{"formula": "LaCu2Ga2", "sg": "I4/mmm, #139", "xc": "r2SCAN", "remark": "without LO-TO splitting", "highest-frequency Γ mode without LO–TO splitting [cm^-1]": 204}
{"formula": "Ga4Al2As5Sb", "sg": "P3m1, #156", "xc": "PBEsol", "remark": "without LO-TO splitting", "highest-frequency Γ mode without LO–TO splitting [cm^-1]": 367}
{"formula": "Ag3AuTe2", "sg": "R32, #155", "xc": "PET-OMAD-S+D3(BJ) (machine-learned potential)", "remark": "without LO-TO splitting", "highest-frequency Γ mode without LO–TO splitting [cm^-1]": 210}
{"formula": "Ti3Mn", "sg": "Immm, #71", "xc": "PBEsol", "remark": "without LO-TO splitting", "highest-frequency Γ mode without LO–TO splitting [cm^-1]": 271}
{"formula": "Ti4S5", "sg": "I4/m, #87", "xc": "r2SCAN", "remark": "without LO-TO splitting", "highest-frequency Γ mode without LO–TO splitting [cm^-1]": 394}
{"formula": "ordered Ga0.5Al0.5Bi", "sg": "R3m, #160", "xc": "HSE06", "remark": "without LO-TO splitting", "highest-frequency Γ mode without LO–TO splitting [cm^-1]": 293}
{"formula": "Ga3P2As", "sg": "Pmn21", "xc": "r2SCAN", "remark": "without LO-TO splitting", "highest-frequency Γ mode without LO–TO splitting [cm^-1]": 387}
{"formula": "ordered YAl0.5In0.5O3", "sg": "Cm, #8", "case": "(100) biaxial strain, ε = -3%", "xc": "HSE06", "remark": "without LO-TO splitting", "highest-frequency Γ mode without LO–TO splitting [cm^-1]": 795}